First-principles data

formula  space group  theory  remark  surface area fraction of the dominant form on the equilibrium crystal shape [%]
Mo<sub>2</sub>NbW<sub>3</sub>  Imma, orthorhombic  DFT-r2SCAN  63% if the elements aren't told apart  39
AlFe<sub>4</sub>Ge  C2/m, monoclinic  r2SCAN+rVV10  41% if the elements aren't told apart  25
MoN<sub>6</sub>Zr<sub>5</sub>  C2/m, monoclinic  DFT-r2SCAN  93% if the elements aren't told apart  60.5
Fe<sub>3</sub>MnSi<sub>4</sub>  R3, rhombohedral  DFT-r2SCAN  47% if the elements aren't told apart  28
N<sub>5</sub>Y<sub>4</sub>Zr  I4/m, tetragonal  r2SCAN+rVV10  100% if the elements aren't told apart  66
Ni7Cu2  P-31m  DFT-r2SCAN  64% if the elements aren't told apart  45
GeNbTe<sub>6</sub>  Pm, monoclinic  r2SCAN+rVV10  with most of the surface rearranged  25
Sc5SiSe4  I4/m  r2SCAN+rVV10  84% if the elements aren't told apart  49
N<sub>4</sub>Sc<sub>3</sub>U  Cmmm, orthorhombic  DFT-r2SCAN  100% if the elements aren't told apart  68
FeLa<sub>4</sub>Ni<sub>3</sub>O<sub>12</sub>  P-1, triclinic  DFT-r2SCAN  48% if the elements aren't told apart  18
Fe<sub>3</sub>Pd<sub>8</sub>  C2/m, monoclinic  DFT-r2SCAN  65% if the elements aren't told apart  33
Nd2FeCo17Si8  Fmmm, orthorhombic  DFT-r2SCAN  49% if the elements aren't told apart  25
Ir<sub>3</sub>Mg<sub>2</sub>Ta  Cmmm, orthorhombic  DFT-r2SCAN  66% if the elements aren't told apart  39.8
Mn<sub>3</sub>Si<sub>2</sub>V<sub>3</sub>  R3m, rhombohedral  DFT-r2SCAN  46% if the elements aren't told apart  32
PbLa4Se3  I4/mmm  r2SCAN+rVV10  96% if the elements aren't told apart  65
LiMg  Imma, orthorhombic  r2SCAN+rVV10  28% if the elements aren't told apart  23